First-principles data

DFT (r2SCAN) run on orthorhombic SiS2 in Ibam finished: energy to give off solid S = 1.14 eV per S atom, mass that the first step gives off as S = 69.5 %